Within r²SCAN, Sn at the Cu(111)/Mo(110) coincidence interface (one solute per 1.11 nm² of interface, lattice-matched at 10:8 surface cells with a 5.3° twist, mismatch strain of 0.3% and -1.7% taken up by Mo) (remark: not checked against measurements; an idealized interface, with no sites tried inside the Mo) is found to have a minimum segregation energy over all sites, relative to a substitutional site in bulk Cu (negative if bound) of -0.40 eV.
Within r2SCAN+rVV10, bulk zinc blende (F-43m) ZnO (remark: not checked against measurements) is found to have a volume per cation of 23.48 Å³ and an energy relative to bulk wurtzite (P63mc) of 17.1 meV per cation.
Within r2SCAN+rVV10 on r2SCAN geometries, one Ta atom dissolved in the fluorosilicate dielectric (SiOF) with 7% F (EF = (E_VBM + E_CBM)/2) (remark: not checked against measurements; the glass is a bond-switching model; no lower charge was tried) is found to have a stable charge state q of 0.00 e.
Within DD-r2SCAN, a substitutional Pd impurity at the Ge site in argutite (GeO2) (energetically preferred configuration in each charge state) (remark: not checked against measurements) is found to have a relaxation volume ΔV_rel of the 0 charge state of 3.6 Å³, a formation energy sensitivity to equibiaxial tensile strain in the (001) plane for the defect with charge 0, ∂E_form/∂ε of -40 meV/% and a strain derivative of the defect formation energy under uniaxial tension along [100], charge state 0 of -10 meV/%.
Within r2SCAN ΔSCF on r2SCAN+rVV10 geometries, a surface Ni atom (bonded to 3 Si, and to Si of the adsorbate; 0.1 Å below the adsorbate-free surface's top heavy atom) beside intact adsorbed SiH2 on clean NiSi(010) (Pnma setting, b the shortest axis) (θ = 0.89 nm⁻²) (remark: its lab check passed, but had no case like this; the thin slab distorts; the surface is metastable, as it has a lower form; its calibration, in a metal, may not carry over; at best metastable, as a reacted form is lower; a bond of the surface opens) is found to have a Ni 2p3/2 core-level binding energy (CLBE, Fermi-level reference, aligned to one measured peak) of 853.06 eV.
Within r²SCAN, a substitutional K impurity at the Si site in hexagonal Ti5Si3 (space group P6_3/mcm) (rich limits from the elemental reference phases or the onset of spontaneous vacancy formation, neglecting secondary compound phases) (remark: not checked against measurements) is found to have a defect formation energy of dissolved K, Ti-rich chemical potentials, bulk K reference of 6.02 eV and a defect formation energy of dissolved K, Si-rich chemical potentials, bulk K reference of 8.19 eV.
An O atom (bonded to 3 In and 1 Ga; 3.32 Å from the defect) at interstitial H (charge -1; as H on metal; nearest metals Ga at 1.7 Å, In at 2.0 Å, Ga at 2.6 Å, In at 3.6 Å and Ga at 3.7 Å) in amorphous In-Ga-O with In:Ga = 3:1 was studied in r²SCAN (remark: not checked against measurements; a learned potential made the glass; usually not the lowest form at this charge; without the cell's charged background, about 0.2 eV higher per unit of positive charge; with the core hole its sign may differ), where its O 1s binding energy shift without final-state effects, relative to the O average in the defect-free film equals -0.01 eV and its O 1s binding energy shift in the initial-state approximation, relative to the same atom without the defect equals -0.01 eV.
the gas-phase dissociation TaCl3(OiPr)2 → TaCl2(OiPr)2 + Cl was studied in PBE0-D3(BJ)//ωB97X-D3(BJ) (remark: not checked against measurements), where its ΔE_diss(0 K) equals 4.20 eV.
The band of the rock of CH3 bonded to C (mixed with the skeletal bend at C bonded to two C and O; the higher in wavenumber of 2 such; 8 modes per cell) at the reacting site after the step Cu(acac)2 → Cu(acac)* + acac* on uncovered (0001) face of ruthenium (1.0 nm² surface cell) was studied in r2SCAN+rVV10 (remark: such values missed their lab check in r2SCAN+rVV10; the product may have lower forms), where its harmonic freq. (intensity-weighted avg.) equals 984 cm⁻¹ and its ω_harm (D in place of H) equals 840 cm⁻¹.
Within harmonic transition-state theory on RPBE//rev-vdW-DF2, the reaction Mo((CH3)3CN)2(N(CH3)2)2* → Mo((CH3)3CN)2(CH3NCH2)(N(CH3)2)* + H* on Si-terminated Mo3Si(110) (remark: the reactant is unbound in this method, so this means little) is found to have a log10(kf/s⁻¹) at 200 °C of 7.3, a log10(kf/s⁻¹) at 300 °C of 8.3 and a log10(kf/s⁻¹) at 400 °C of 9.1.
Within r2SCAN+rVV10, the band of the twist of SiH2 bonded to C and Si (mixed with the bend of SiH bonded to two Ge and Si; rock of CH3 bonded to Si; one mode per cell) at the reacting site after the step SiH3CH3(g) → SiH2CH3* + H* (at the two atoms of one dimer (bare Si and bare Si)) on clean Si0.25Ge0.75(001)-2×1 (2.5 nm² cell) (remark: the product may have lower forms) is found to have a fraction of the band's vibrational character from the assigned motion of 47 %.
Within ωB97M-V/C-PCM//B3LYP-D4, F⁻-induced Si–Si bond scission in the silicon model cluster Si(SiH3)F2–SiH3 in water (associative path, 1 extra explicit water, 1 M etchant) (remark: this method missed its lab check; the change with temperature is unreliable; rough, as its top isn't a saddle; with so few waters the barrier may be far off) is found to have a log10 k (Eyring, per bond, k in s⁻¹, 80 °C, 1 M etchant) of 3.8.
The reaction Al(tfac)3* → Al(tfac)3(g) (tfac = trifluoroacetylacetonate) at the added Al atom (originally bonded to 5 F) on α-AlF3(01-12) decorated with a single added AlF3 unit (1.92 nm² supercell) was studied in r2SCAN+rVV10 (remark: not checked against measurements; a state may be metastable), where its E_des of the etch product equals 3.97 eV.
Within PBE0-D3(BJ)/SMD//B3LYP-D4, Si-Sn bond oxidation in an aqueous medium with HO2⁻ as the oxidant (SiGeSn represented by a SiF3-SnH3 cluster) (extra explicit H2O: 3, etchant: 1 mol/L, reaction type: multistep oxidation) (remark: this method missed its lab check) is found to have a Gibbs energy of the seventh transition state relative to the separated reactants (Sn-O forms, Si-Sn breaks, O-O breaks and 3 H transfers, 25 °C) of -24.0 kJ/mol.
The reaction AsH3(g) → AsH2* + H* (dissociative adsorption; AsH2 goes to the Ga atom and H to the N atom) at two bonded surface atoms (bare Ga and bare N) on bare GaAs(110) surface (1.35 nm² supercell) was studied in rev-vdW-DF2//r2SCAN+rVV10 (remark: not checked against measurements), where its pre-reaction adsorption energy, negative when bound equals -0.52 eV and its reaction energy relative to the separated reactants equals -1.64 eV.
An O atom (bonded to 2 Si at 1.61 to 1.62 Å with an angle of 155°; 4.2 Å from the defect's centre; 0.3 Å into the amorphous SiO2 from the interface) at a Si vacancy with added 4 H (charge 0; 3.4 Å into the Si from the interface) in a stack of atomistic model 3 of SiO2 on the (001) surface of silicon was studied in PBEsol ΔSCF on HSE06 geometries (remark: atoms' shifts narrowly missed their lab check; one small model of the interface), where its ΔBE (O 1s, same atom, with defect minus without) equals 0.04 eV, its O 1s initial-state shift referenced to the same atom without the defect equals -0.01 eV and its O 1s chemical shift due to final-state effects, relative to the same atom in the defect-free system equals 0.05 eV.
cation-deficient wurtzite ZnO with 6.25% of cation sites vacant to compensate In on 12.5% of cation sites (zero stress, single Zn39In6O48 SQS, homogeneous polarization switching via the nonpolar h-BN-like phase) was studied in r2SCAN+rVV10 (remark: not checked against measurements), where its transition-state energy for polarization switching, relative to the initial polar state equals 53.5 meV per formula unit, its E_reversed − E_initial (dopants fixed in place) equals 6.8 meV per formula unit and its ½ΔP on switching, c-axis component equals 65.8 μC/cm2.
A defect pair of a substitutional W impurity at the Hf site and an O self-interstitial in HfZrO4 (space group Pc) (polar orthorhombic phase, Hf and Zr in alternate (001) planes, charge -2, spin 1, about C1 symmetry, nucleus: O with 1 W at 2.08 Å, 2 Zr at 2.13 to 2.30 Å and 1 Hf at 2.24 Å, 2.08 Å from the atom with the most spin) was studied in DD-PBE0 on HSE06 geometries, where its Fermi contact hyperfine coupling a_iso of ¹⁷O equals -0.36 MHz, its ¹⁷O anisotropic hfi parameter (A∥ − a)/2 equals 2.67 MHz, its e²qQ/h for ¹⁷O equals -2.71 MHz and its spin-up minus spin-down electron count in the atom's Voronoi cell equals 0.063 electrons.
A defect pair of a substitutional Mg impurity at the Hf site and an O-site vacancy in polar orthorhombic HfO2 (space group Pca2_1) (charge -1, spin 1/2, on the O site with 3 Hf at a mean 2.10 Å, about C1 symmetry, nucleus: Hf with 7 O at 2.04 to 2.27 Å, 3.52 Å from the atom with the most spin) was studied in DD-PBE0 on HSE06 geometries (remark: the electron may be partly the host's own), where its spin-up minus spin-down electron count in the atom's Voronoi cell equals 0.007 electrons.
Within r2SCAN+rVV10, the reaction O-H* + O-Ti(OH)3* → (O)2Ti(OH)2* + H2O (condensation; following O-H* + TiCl4 → O-TiCl3* + HCl and then O-TiCl3* + H2O → O-TiCl2(OH)* + HCl and then O-TiCl2(OH)* + H2O → O-TiCl(OH)2* + HCl and then O-TiCl(OH)2* + H2O → O-Ti(OH)3* + HCl; the grafted Ti is bonded to one O and two OH of the surface) on hydroxylated α-Al2O3(0001) slab carrying 15.3 bridging OH groups per square nanometre (cell area 1.37 nm²) is found to have a saddle-point distance R(H···O) of the bond formed in the reaction of 1.20 angstrom, a TS bond length of the scissile O-H bond of 1.22 angstrom, a TS bond length of the scissile Ti-O bond of 2.08 angstrom and an imaginary wavenumber of the transition state (lower limit) of 762 cm⁻¹.
Within r²SCAN, Pca2₁ HfO2 with 6.25% Nd on cation sites, compensated by vacancies on 1.56% of O sites (ε = +2% (biaxial), (111) film, Hf30Nd2O63 SQS supercell, uniform P reversal along the tetragonal-mediated path) (remark: the same calculation in r2SCAN+rVV10 missed its lab check; the tetragonal structure is no minimum here, so the path may pass by others; real films switch at far lower fields) is found to have a homogeneous-switching coercive field from the path's steepest slope, forward of 15.8 MV/cm and a backward intrinsic coercive field (maximum-slope estimate from the switching path) of 7.8 MV/cm.
Within B2GP-PLYP-D3(BJ)//ωB97X-D3(BJ), gas-phase dissociative attachment (e + Mn(SiH3)(CO)5 → SiH3⁻ + Mn(CO)5) (remark: not checked against measurements) is found to have a thermodynamic energy threshold E_thr at 0 K of 1.40 eV.
A substitutional Sb impurity at the Zr site in monoclinic ZrO2 (spin magnetic moments of 1 and 0 μB in charge states 0 and -1, respectively) was studied in HSE06 (remark: one charge is never the lowest (negative U); such barriers missed their lab check, and real ones can be far lower), where its classical electron capture barrier at charge 0 from the configuration coordinate diagram equals 0.43 eV and its Eb (Marcus), electron capture, q = 0 equals 0.40 eV.
Within RPBE//rev-vdW-DF2, the bond-breaking step that turns adsorbed CCHNH into adsorbed CCHN plus hydrogen adatom on Co/Si-terminated CoSi2(110) (remark: not checked against measurements) is found to have a reaction energy with each species adsorbed separately of 0.22 eV.
An O atom (bonded to 3 Ga; 2.80 Å from the defect) at an O vacancy with one H 3.6 Å away (charge -1; as H on metal; the missing O was bonded to 2 Ga and 1 Zn; the metals nearest to the vacant site are Ga at 1.5 Å, Ga at 1.6 Å, Zn at 2.1 Å, Ga at 3.2 Å and Ga at 3.2 Å) in amorphous Ga-Zn-O with Ga:Zn = 2:1 was studied in r²SCAN (remark: not checked against measurements; a learned potential made the glass; metals trap two of the electrons; includes a lasting rearrangement of the glass; without the cell's charged background, about 0.2 eV higher per unit of positive charge; with the core hole its sign may differ), where its O 1s binding energy shift without final-state effects, relative to the O average in the defect-free film equals -0.15 eV and its O 1s binding energy shift in the initial-state approximation, relative to the same atom without the defect equals -0.14 eV.
Within G0W0@ωB97X-D3(BJ)//ωB97X-D3(BJ), gaseous HSCH2CH2SH (name: 1,2-ethanedithiol) is found to have an EB of occupied level 1 (numbered from the HOMO, degenerate levels grouped) of 9.4 eV, an EB of occupied level 2 (numbered from the HOMO, degenerate levels grouped) of 9.7 eV, an EB of occupied level 3 (numbered from the HOMO, degenerate levels grouped) of 12.0 eV, an EB of occupied level 4 (numbered from the HOMO, degenerate levels grouped) of 13.1 eV, an EB of occupied level 5 (numbered from the HOMO, degenerate levels grouped) of 14.2 eV and an EB of occupied level 6 (numbered from the HOMO, degenerate levels grouped) of 14.7 eV.
Within PBEsol on rescaled r2SCAN geometries, one O atom captured by the Nb monovacancy in tetragonal Nb4N3 (space group I4/mmm) (the lowest of the inequivalent Nb sites, O next to 5 Nb, host N displaced off the lattice sites, including the vacancy's formation, O taken from O2 gas, removed Nb referred to the pure element) (remark: not checked against measurements) is found to have a heat of solution without zero-point correction of -2.02 eV and a dissolution energy with r2SCAN zero-point correction of -2.00 eV.
Within DD-PBE0 on HSE06 geometries, a substitutional Co impurity at the Ti site in anatase TiO2 (charge -2, spin 3/2, about C2 symmetry, nucleus: O with 2 Ti at 1.83 to 1.92 Å and 1 Co at 2.02 Å, 2.02 Å from the atom with the most spin, mean of 2 alike) is found to have a Fermi contact hyperfine coupling a_iso of ¹⁷O of -14.5 MHz, a ¹⁷O anisotropic hfi parameter (A∥ − a)/2 of -1.69 MHz, an e²qQ/h for ¹⁷O of -1.03 MHz and a spin-up minus spin-down electron count in the atom's Voronoi cell of 0.035 electrons.
Within rev-vdW-DF2, S out-diffusion at the stepped Ir(211) surface (sulfur at 1.4 atoms per nm², moving from its lowest energy minimum at depths of 2.15 to 4.3 Å to its lowest at depths up to 2.15 Å) (remark: not checked against measurements; metastable, as a structure with a displaced host atom lies over 1 eV lower; the saddle leads to a state with a displaced host atom; not the effective barrier, as the route passes a lower minimum that would trap the atom) is found to have an energy of the saddle point relative to the starting site, without zero-point energy of 0.16 eV.
Within transition-state theory with Eckart tunneling on PBE0-D3(BJ)//ωB97X-D3(BJ), the gas-phase formation of GaCl2F and HF from GaClF2 and HCl by protonolysis (remark: the same calculation in ωB97M-V missed its lab check on rates; overstated, as the saddle lies below the reactants) is found to have a log10 of the bimolecular rate constant in cm³/(molecule·s) at 100 °C (high-pressure limit) of -9.4, a log10 of the bimolecular rate constant in cm³/(molecule·s) at 200 °C (high-pressure limit) of -9.6, a log10 of the bimolecular rate constant in cm³/(molecule·s) at 300 °C (high-pressure limit) of -10.0 and a log10 of the bimolecular rate constant in cm³/(molecule·s) at 400 °C (high-pressure limit) of -10.4.
The reaction N-H* + HfCl4 → N-HfCl3* + HCl (first ligand exchange) on Si(100)-(2×1):NH2,H with one NH2 and one H per dimer and the NH2 groups aligned along one side of the row (1.18 nm² supercell) was studied in RPBE//r2SCAN+rVV10 (remark: r2SCAN+rVV10 missed its lab check on barriers; a higher saddle may lie on the way; the path ends above the lowest product, and the step's own rise may be far lower), where its overall energy barrier including desorption (largest rise from any state to a later one) equals 1.26 eV.
A Zn atom (neighbours O at 1.83, 1.85 and 1.88 Å; nearest metal Zn at 2.79 Å; 2.27 Å from the defect) at an O vacancy (charge +2; the missing O was bonded to 2 In and 2 Zn; nearest metals Zn at 2.3 Å, Zn at 2.4 Å, In at 2.5 Å, In at 2.6 Å and Zn at 2.9 Å) in amorphous In-Zn-O with In:Zn = 1:3 was studied in r2SCAN ΔSCF (remark: not checked against measurements; a learned potential made the glass; without the cell's charged background, about 0.2 eV higher per unit of positive charge), where its Zn 2p core-level binding energy shift relative to the Zn average in the defect-free film equals 0.78 eV.